Computed values

gas-phase reaction MoCl4 + H2 → MoHCl3 + HCl
functional: transition-state theory on PBE0-D3(BJ)
remark: not checked against measurements; oxidative addition wasn't searched
log10(k′/s⁻¹), with k′ the pseudo-first-order rate constant at 100 Pa co-reactant and 200 °C: -8.2
log10(k′/s⁻¹), with k′ the pseudo-first-order rate constant at 100 Pa co-reactant and 300 °C: -5.9
log10(k′/s⁻¹), with k′ the pseudo-first-order rate constant at 100 Pa co-reactant and 400 °C: -4.3

gas-phase reaction GeCl4(CO) → GeCl4 + CO
functional: CCSD(T)//PBE0-D3(BJ)
remark: not checked against measurements; a ligand is only loosely held
bond dissociation enthalpy (BDE) at 298 K: 1.5 kJ/mol

gas-phase reaction Ru(PH3)⁺ → Ru + PH3⁺
functional: ωB97M-V//ωB97X-D3(BJ)
remark: not checked against measurements; an atom's spin-orbit lowering may be too small
ΔE_diss(0 K): 4.85 eV

Au (Fm-3m), free-standing 0.44 nm thick (110) film, 3 monolayers, 300 K, transport along [001]
functional: PBEsol + non-self-consistent spin-orbit coupling on rescaled r2SCAN geometries
remark: not checked against measurements
ballistic conductance per unit width at E − E_F = -0.2 eV: 4.26 G₀/nm
ballistic conductance per unit width at E − E_F = -0.1 eV: 4.47 G₀/nm
ballistic conductance per unit width at E − E_F = +0.1 eV: 4.78 G₀/nm
ballistic conductance per unit width at E − E_F = +0.2 eV: 4.90 G₀/nm

adsorbate-free C54-TiSi2(001) with respect to amorphous HfO2 with 6.7 surface OH groups/nm², initial uptake of tetrakis(dimethylamido)hafnium after the inhibitor pyridine (100 Pa; a full layer wherever it stays), precursor gas at 10 Pa
functional: transition-state theory on r2SCAN+rVV10 (no better than guessing on published processes)
remark: this method missed its lab check on sticking probabilities; first steps on ideal surfaces, not a film's selectivity; one patch of a glass that a learned potential made; the slab has a lower form; this approach missed its lab check on selectivity; uptake on TiSi2(001) is rough
orders of magnitude in uptake-rate ratio, TiSi2(001) over HfO2, at 150 °C: -33.0
orders of magnitude in uptake-rate ratio, TiSi2(001) over HfO2, at 250 °C: -28.8
orders of magnitude in uptake-rate ratio, TiSi2(001) over HfO2, at 350 °C: -26.0

transition state of the gas-phase reaction HfCpCl3 + Si(OH)(NH2)3 → Hf(OSi(NH2)3)Cl3 + CpH, singlet path; second reactant: a molecular model of a silanol on nitride; surface modeled: silicon nitride
functional: ωB97X-D3(BJ)
remark: another of the model's groups binds in the highest saddle, which may lie too low
distance between the Hf and C atoms of the bond being broken: 2.55 Å
Hf-C Mayer bond order (breaking bond): 0.69
distance between the H and O atoms of the bond being broken: 1.26 Å
H-O Mayer bond order (breaking bond): 0.36
r(Hf–O) for the bond being formed: 2.11 Å
Hf–O Mayer bond order (forming bond): 0.66

Pca2_1 HfO2 (100) slab in vacuum (6 cation layers), uncapped clean surfaces, c-axis polar
functional: r2SCAN+rVV10
remark: not checked against measurements
average bond length d_avg in cation layer 1 from the surface (mean of both sides of the slab): 2.046 Å
average bond length d_avg in cation layer 2 from the surface (mean of both sides of the slab): 2.108 Å
average bond length d_avg in cation layer 3 from the surface (mean of both sides of the slab): 2.121 Å

GaN, antisite Ga on the N sublattice, most stable geometry for each charge state
functional: DD-r2SCAN
remark: not checked against measurements
algebraically smallest eigenvalue of P_ij, the elastic dipole tensor, in the 0 charge state (positive if the crystal expands): 20.0 eV
intermediate principal elastic dipole component, charge 0 (sign convention: positive = expansive): 20.0 eV
largest principal value of the elastic dipole tensor in charge state 0 (positive for lattice expansion): 30.7 eV

amorphous Al2O3 bearing 7.2 OH groups per square nanometer, C atom (bonded to 3 H and Si; one of 3 alike) of intact adsorbed SiMe3(OH), 0.90 nm⁻² coverage
functional: HSE06 ΔSCF on r2SCAN+rVV10 geometries
remark: not checked against measurements; one small patch, and a learned potential made the glass; the surface is metastable, as it has a lower form
core-level C 1s binding-energy shift (relative to C bonded to 3 H and Si in gaseous SiMe3(OH)): 0.25 eV

alpha-quartz SiO2 (P3_221), C substitutional on Si next to a C substitutional on Si, charge +1, spin 1/2, about C1 symmetry, nucleus: Si with 4 O at 1.60 to 1.66 Å, 1.66 Å from the atom with the most spin
functional: DD-PBE0 on HSE06 geometries
remark: the isotropic part lacks core polarization
Si-29 contact hyperfine constant: 42.3 MHz
²⁹Si anisotropic hyperfine parameter b (with A∥ = a + 2b): -0.66 MHz

underdense amorphous InGaZnO4 of density 5.24 g/cm³, Zn atom (bonded to 4 O at 1.89 to 2.02 Å), pristine, quenched model 3
functional: r2SCAN
remark: such values missed their lab check; a learned potential made the glass
⁶⁷Zn NQCC (C_Q): 22.1 MHz
quadrupolar asymmetry: 0.73

TiN(111) covered by 2/3 ML O + 1/3 ML OH, both on the N sites that continue the bulk lattice, surface O atom (bonded to H and 3 Ti; level with the surface's top heavy atom; one of 4 alike)
functional: r2SCAN+rVV10
remark: an idealized termination
O–H bond length: 0.96 Å
O–Ti bond length: 2.13 Å